Simulation summary

Formula & System & Theory & Remark & Isotropic ²⁹Si hyperfine parameter A_iso [MHz] & Silicon-29 dipolar hyperfine coupling constant (A∥ − A_iso)/2 [MHz] \\
\hline
4H-CSi & C-on-Si antisite neighboring a substitutional F impurity at the C site, 4H polytype, charge 0, spin 1/2, on the hexagonal site of Si and the quasi-cubic site of C, about Cs symmetry, nucleus: Si with 4 C at 1.88 to 1.90 Å, 2.64 Å from the atom with the most spin, mean of 2 alike & DFT-HSE06 & the isotropic part lacks core polarization & -60.5 & -3.39 \\
Si & substitutional Au atom neighboring a Na interstitial, charge -1, spin 1/2, about C1 symmetry, nucleus: Si with 3 Si at 2.34 to 2.42 Å, 1 Au at 2.50 Å and 1 Na at 2.77 Å, with the most spin & DFT-HSE06 & the isotropic part lacks core polarization & -207 & -32.2 \\
low quartz (O2Si) & substitutional N impurity at the O site neighboring a Li interstitial, charge +1, spin 1/2, about C1 symmetry, nucleus: Si with 3 O at 1.59 to 1.64 Å, 1 N at 1.72 Å and 1 Li at 2.58 Å, 1.72 Å from the atom with the most spin & DFT-HSE06 & the isotropic part lacks core polarization & 35.6 & -0.64 \\
zinc-blende GeSi & Co interstitial, an ordered alloy, charge +1, spin 1, about Td symmetry, nucleus: Si with 4 Ge at 2.40 Å, 4.61 Å from the atom with the most spin, mean of 12 alike & DFT-HSE06 & the isotropic part lacks core polarization & -3.77 & -0.50 \\